Calculated properties

Q: What does r2SCAN meta-GGA give for CaAu4Cd2 (space group I4/mmm)?
A: The calculated density is 12.29 g cm⁻³, the formation energy with respect to competing phases is -21 meV/atom, the cohesive energy E_c is 3.05 eV atom⁻¹ and the DOS at the Fermi level is 0.27 per eV per atom.

Q: What does HSE06 hybrid DFT give for KTiO2F (space group Pmma)?
A: The calculated direct band gap is 3.76 eV.